[r2SCAN] InGaZnO₄ (amorphous, low density, 5.24 g/cm³), O atom (bonded to 1 In and 3 Zn; 3.61 Å from the defect) at interstitial H (charge -1; as a hydroxyl; nearest metals Ga at 2.4 Å, Zn at 2.5 Å, Ga at 3.1 Å, Ga at 3.6 Å and Zn at 3.6 Å) (remark: such values missed their lab check; a learned potential made the glass; it may ionize in a larger cell; metals trap two of the electrons, and in HSE06 such forms are almost never as stable as charge +1; includes a lasting rearrangement of the glass): nuclear quadrupole coupling constant C_Q of ¹⁷O = -3.23 MHz, asymmetry parameter η of the electric field gradient tensor = 0.67
[detailed balance with unit sticking on RPBE//rev-vdW-DF2] I atom adsorbed on the Si-terminated CoSi₂(111) surface (remark: the same calculation in rev-vdW-DF2 missed its lab check on binding energies): log10 of the rate constant for desorption in s⁻¹ at 200 °C = -6.6, log10 of the rate constant for desorption in s⁻¹ at 300 °C = -3.1, log10 of the rate constant for desorption in s⁻¹ at 400 °C = -0.6
[r2SCAN+rVV10//rev-vdW-DF2] iodine loss from adsorbed SiH₂I (SiH₂I* → SiH₂* + I*) on the Mo/Si-terminated (110) slab of tetragonal MoSi₂ (remark: not checked against measurements): reaction energy relative to isolated adsorbed species, without coadsorbate interactions = -0.54 eV
[rev-vdW-DF2] dissociation of adsorbed CH₃CH₂CH₂ into adsorbed CH₃CH₂CH and H on Ir(211): C-H bond length in the transition state (breaking bond) = 1.55 Å, TS imaginary mode frequency with a frozen slab (absolute value) = 729 1/cm, Bader charge on the adsorbate in the transition state (net) = -0.12 e, zero-point vibrational energy correction to the forward reaction barrier = -0.09 eV
[LAK on r2SCAN geometries] amorphous In-Ga-Zn oxide (In:Ga:Zn = 1:3:6), O atom (neighbours Ga at 1.83 Å (which has 4 O), Zn at 1.93 Å (4 O), Zn at 2.01 Å (5 O), Ga at 2.28 Å (5 O); 2.53 Å from the defect) at interstitial H (charge 0; as H on metal; nearest metals Zn at 1.8 Å, Zn at 1.8 Å, Ga at 2.9 Å, Ga at 2.9 Å and Zn at 3.2 Å) (remark: a learned potential made the glass; the structure isn't a minimum in HSE06; this form is never the stable one in HSE06): ¹⁷O Fermi contact term = -30.9 MHz, ¹⁷O HFC tensor principal value of least magnitude = -16.2 MHz, ¹⁷O HFC tensor principal value of intermediate magnitude = -16.2 MHz, principal value of A(¹⁷O) with the largest magnitude = -60.5 MHz
[ωB97M-V//r2SCAN+rVV10] adsorbed BH₃ on clean anatase-TiO₂(101), associative (non-dissociative) adsorption at 0.86 nm⁻² (remark: not checked against measurements): E_ad referenced to 0.5 B₂H₆ = -0.46 eV
[r2SCAN + T-matrix and Boltzmann transport] gallium arsenide (GaAs), point defect Ni_Ga, defect density 1e20 cm-3, -1 charge state, 2 unpaired spins, electron-phonon scattering not included (remark: this method missed its lab check on dopants that give free carriers; the defect's scattering is probably a little low; leaves out scattering by the defect's spin or reorientation): κ_lat(200 K) = 29.1 W m⁻¹ K⁻¹, κ_lat(400 K) = 17.1 W m⁻¹ K⁻¹, κ_lat(600 K) = 12.0 W m⁻¹ K⁻¹
[RPBE//rev-vdW-DF2] HCN/Ru(101̄5) (remark: the same calculation in rev-vdW-DF2 missed its lab check on binding energies): harmonic Gibbs free energy of adsorption at 10 Pa and 200 °C = -0.51 eV, harmonic Gibbs free energy of adsorption at 10 Pa and 300 °C = -0.25 eV, harmonic Gibbs free energy of adsorption at 10 Pa and 400 °C = 0.01 eV